trigonal GeSb₄Se₇ [P3̄m1, trigonal] (+3% shear strain between [1-100] and [0001]) was studied in TPSS (remark: doubtful: the gap is so narrow that the bands may be crossed or inverted), where its computed Eg (direct) equals 0.097 eV. Within DFT (PBEsol), tetragonal BaNaN [I4mm, tetragonal] is found to have a lowest zone-centre optic mode frequency (negative when imaginary) of -154.1 cm-1.